compound  case  theory  remark  result
Ru (0001), bare  reaction Ru(tmm)(CO)3 → Ru(tmm)(CO)2* + CO* (Ru(tmm)(CO)3 = tricarbonyl(trimethylenemethane)ruthenium) at a full inhibitor layer of 1-hexene (bound by BuCHCH2 → C6H11* + ½ H2; 4.4 per nm²), less one molecule per cell,, 1.57 nm² surface unit cell, gas-phase pressure of 10 Pa  transition-state theory on rev-vdW-DF2//r2SCAN+rVV10  not checked against measurements; from a constrained structure, not a true saddle; other bonds change too; the inhibitors move aside, over an unknown barrier; the top may be a constrained point on the way into the layer; the top may be too high; with estimated vibrations  log10 of the rate constant from the adsorbed state in s⁻¹ at 250 °C -4.0
Cl-covered m-HfO2(-111) (terminal: 2.3 nm⁻², bridging: 6.9 nm⁻²)  reaction Ru(tmm)(CO)3 → Ru(tmm)(CO)2* + CO (Ru(tmm)(CO)3 = tricarbonyl(trimethylenemethane)ruthenium), 1.31 nm² surface unit cell, gas-phase pressure of 10 Pa  transition-state theory on optB88-vdW//r2SCAN+rVV10  r2SCAN+rVV10 missed its lab check on sticking probabilities; includes the strain of a crowded layer  common logarithm of the net per-site reaction rate in s⁻¹ at 150 °C, competition from other reactions ignored -13.4; common logarithm of the net per-site reaction rate in s⁻¹ at 250 °C, competition from other reactions ignored -10.6; common logarithm of the net per-site reaction rate in s⁻¹ at 350 °C, competition from other reactions ignored -8.7; common logarithm of the net per-site reaction rate in s⁻¹ at 450 °C, competition from other reactions ignored -7.3